compound  space group  system  method  remark  calculated band-gap energy [eV]  experiment
AuSn2Sb  R-3m  -  HSE06  -  0.00  -
Fe2PtPd  P4/mmm  +1.6% biaxial strain in the (001) plane  HISS  doubtful: it relaxed to a cell whose proportions differ from the given one's by over 8%  0.00  -
intermetallic BaInAu2Zn  I-4m2, no. 119  -  optB86b-vdW  -  0.00  -
intermetallic Ru3Ni2  Cmmm, no. 65  -  HSE06  -  0.00  -
C2BrNO  P-1, no. 2  under 1.5 GPa pressure  HSE06+D3  -  4.14  -
TaTiHf2Nb2Si4  P2/m  -  HSE03  -  0.00  -
intermetallic Sr2RuGa  R3m, no. 160  -  r2SCAN+rVV10  -  0.00  -
intermetallic W2CoRu5  I4/mmm, no. 139  -  HISS  -  0.00  -
SrHfN2 (strontium hafnium nitride)  R-3m, no. 166  lattice fixed to that of CaHfN2  r2SCANh  -  1.11  -
ordered Mg0.2Hg0.6Zn0.2Te  R3m, no. 160  -  HSE06  -  0.57  -
ilmenite-type LiNbO3  -  +1.5% shear deformation between [1-100] and [11-20]  HISS  -  6.40  unstrained LiNbO3 (trigonal, R3c): band gap = 4.0 eV
TiN (titanium nitride)  -  -  HISS  -  0.00  band gap = 0 eV (rock-salt (B1), a metal, no gap)
ordered LaSc0.5In0.5N2  P4/mmm, no. 123  -  HSE06  -  0.00  -
Cs3Ag3As2 (cesium silver arsenide)  R-3m, no. 166  lattice fixed to that of Cs3Ag3P2  MVS  -  1.80  -
intermetallic HfIrPdIn  F-43m, no. 216  -  PBEsol  -  0.00  -
ScInAlN3 (scandium indium aluminum nitride)  P3m1, no. 156  -  QSGW  -  3.38  -